Calculated properties

compound & space group & system & functional & remark & total magnetic moment per atom [Bohr magnetons per atom] \\
\hline
BaLaCoO4 & I4mm & - & MGGAC & - & 0.4 \\
monoclinic GaV$_3$O$_8$ & Cm, monoclinic & - & mBEEF & - & 0.2 \\
tetragonal Zn$_4$FeMn & P4/mmm, tetragonal & +1.6% uniaxial strain along [100], other dimensions held & DFT-PBEsol & - & 0.8 \\
cubic Pt$_3$Ni & Pm-3m, cubic & on the lattice of TaPt3 & r²SCAN+SOC & - & 0.5 \\
tetragonal FeRbSe$_2$ & I-4m2, tetragonal & - & WC & not the ground state & 0.6 \\
trigonal CrSeTe & P3m1, trigonal & - & hybrid DFT (HSE06) & - & 0.9 \\
Al3VO4Cl4 & Fmm2 & on the lattice of Sc3VO4Cl4 & r²SCAN0 & - & 0.2 \\
monoclinic VMgO$_2$ & C2/m, monoclinic & -1% uniaxial strain along [100] & WC & - & 0.0 \\
orthorhombic MnS (manganous sulfide) & Cmc2$_1$, orthorhombic & on the lattice of MnSe & DFT-PBEsol & - & 0.0 \\
tetragonal Rh$_2$FeZr$_3$ & P4/mmm, tetragonal & - & optB88-vdW & - & 0.1 \\
Mg2TiCd & P4/mmm & - & hybrid DFT (HSE06) & not the ground state & 0.5 \\
tetragonal RhCoZr$_2$ & P4/mmm, tetragonal & - & DFT-PBEsol & - & 0.1 \\
monoclinic Ga$_6$Co$_3$RuFe$_2$ & C2/m, monoclinic & - & DFT (r2SCAN) & doubtful & 0.2 \\
cubic AgMoFr$_2$Cl$_6$ & Fm-3m, cubic & - & DFT (r2SCAN) & - & 0.3 \\
Mn2Ge & P63/mmc & +1% biaxial strain in the (0001) plane, other dimensions held & r²SCAN+SOC & - & 2.2 \\
FeCd2Ag & P4/mmm & +2% biaxial strain in the (001) plane & r²SCAN-L & - & 0.7 \\
trigonal NiRe$_2$O$_8$ (nickel(II) perrhenate) & P-3m1, trigonal & +2% biaxial strain in the (0001) plane & LDA+U & - & 0.2 \\
tetragonal SnCo$_2$La$_2$Si & P4mm, tetragonal & - & PBEsol+SOC & - & 0.2 \\
RuCoAl & Cmcm & - & DFT (LDA) & - & 0.6 \\
rhombohedral NiBa$_3$O$_4$ & R-3c, rhombohedral & -1.2% uniaxial strain along [11-20] & hybrid DFT (HSE06) & - & 0.2 \\
orthorhombic ErSBr & Pmmn, orthorhombic & - & r²SCAN-L & - & 1.0 \\
tetragonal MnIrCaSi$_2$ & I-4m2, tetragonal & - & hybrid DFT (HSE06) & - & 0.6 \\
monoclinic Cr$_5$Re & P2/m, monoclinic & - & DFT (LDA) & doubtful: the run may have ended in a false, metastable or unconverged electronic or spin state & 0.0 \\
trigonal MnScRbCl$_6$ & P312, trigonal & - & DFT-PBEsol & - & 0.6 \\